Q: What does transition-state theory on rev-vdW-DF2//r2SCAN+rVV10 give for the reaction O-H* + RuO4 → O-RuO3(OH)* at a full inhibitor layer of butanoic acid (bound by nPrCOOH + OH* → C4H7O2* + H2O; 3.4 per nm²) on amorphous SiO2 with 4.1 OH per nm² (1.45 nm² cell, gas at 10 Pa) (remark: not checked against measurements; an unconfirmed saddle; one patch of a glass that a learned potential made; the product can fall back, so it assumes a further step that takes 1 s; the slab has a lower form; with estimated vibrations)?
A: The log10(r_net / s⁻¹) per site at 150 °C, competing reactions neglected is -31.2, the log10(r_net / s⁻¹) per site at 250 °C, competing reactions neglected is -27.6 and the log10(r_net / s⁻¹) per site at 350 °C, competing reactions neglected is -25.1.

Task: estimate the B2GP-PLYP-D3(BJ)//ωB97X-D3(BJ) result for the gas-phase dissociative electron attachment e⁻ + IrO4 → IrO3⁻ + O (remark: not checked against measurements).
Answer: thermochemical threshold at 0 K -0.03 eV

Q: What does r2SCAN+rVV10 give for Li/P co-substituted wurtzite GaN with cation-site fractions of 8.33% Li and 8.33% P (zero stress, one Ga40Li4P4N48 special quasirandom structure (SQS), single-domain) (remark: this method missed its lab check)?
A: The d31 is -1.5 pm/V and the d15 is -3.1 pm/V.

Q: What does r2SCAN+rVV10 give for the removal of one surface atom as NH3(g) on (0001)-oriented AlN with NH2 (θ = 0.75) and NH3 (θ = 0.25) preadsorbed on separate top Al atoms, plus HF adsorbed at an areal density of 8.0 × 10¹⁴ cm⁻² (lateral cell area of 1.00 nm²) (remark: not checked against measurements; an upper bound; the polar slab has an unscreened field)?
A: The energy cost of removal at the easiest site found, with any ligands abstracted from the surface is 0.53 eV.